r²SCAN-L run on barium ruthenium oxide Ba₂Ru₂O₇ (#227) finished: density of electronic states g(E) within roughly 0.4 eV on either side of the Fermi level = 0.889 states/eV per atom
LDA+SOC run on calcium silver selenide CaAg₂Se₄ (#88), at 1 GPa finished: density of electronic states g(E) within roughly 0.4 eV on either side of the Fermi level = 0.336 states/eV per atom
rSCAN run on InAl₅P₃Sb₃ (#156), -1.6% biaxial strain in the (0001) plane finished: density of electronic states g(E) within roughly 0.4 eV on either side of the Fermi level = 0.071 states/eV per atom
DFT (PBEsol) run on titanium hafnium niobium oxide TiHf₂NbO₈ (#8), +2.4% uniaxial strain along [001] (remark: doubtful: the average over energy may be far from the value at the Fermi level itself, and can even change the other way) finished: density of electronic states g(E) within roughly 0.4 eV on either side of the Fermi level = 0.533 states/eV per atom
r²SCAN+D3(BJ) run on ZrTi4Te10 (P-3m1) finished: density of electronic states g(E) within roughly 0.4 eV on either side of the Fermi level = 0.452 states/eV per atom, polycrystalline shear modulus in the Voigt-Reuss-Hill approximation = 21.93 GPa, modulus of elasticity (Hill average) = 53.50 GPa, elastic stiffness coefficient c11 = 82.33 GPa, elastic stiffness coefficient c12 = 19.25 GPa, elastic stiffness coefficient c13 = 14.48 GPa
DFT (PBEsol) run on defect pyrochlore lead metastannate, at 6 GPa finished: density of electronic states g(E) within roughly 0.4 eV on either side of the Fermi level = 0.531 states/eV per atom
hybrid DFT (HSE06) run on Ta₆NbWC₄N₄ (#42), +2% uniaxial strain along [010], other dimensions held finished: density of electronic states g(E) within roughly 0.4 eV on either side of the Fermi level = 0.352 states/eV per atom
MS-B86bl run on intermetallic Co₃Cu (#59) finished: density of electronic states g(E) within roughly 0.4 eV on either side of the Fermi level = 0.731 states/eV per atom, near-EF spin polarization = -59.96 %, maximum spin magnetic moment on a single atom = 1.808 Bohr magnetons
hybrid DFT (HSE06) run on intermetallic VWMn₄ (#164) finished: density of electronic states g(E) within roughly 0.4 eV on either side of the Fermi level = 0.778 states/eV per atom
BEEF-vdW run on Cu₄SnPbS₄Se₂ (#8) finished: density of electronic states g(E) within roughly 0.4 eV on either side of the Fermi level = 0.398 states/eV per atom
DFT (r2SCAN) run on molybdenum manganese arsenide MoMnAs (#129), +3% uniaxial strain along [100], other dimensions held finished: density of electronic states g(E) within roughly 0.4 eV on either side of the Fermi level = 0.570 states/eV per atom, maximum spin magnetic moment on a single atom = 3.642 Bohr magnetons
DFT (r2SCAN) run on intermetallic PtIr₅Al₆ (#65) finished: density of electronic states g(E) within roughly 0.4 eV on either side of the Fermi level = 0.241 states/eV per atom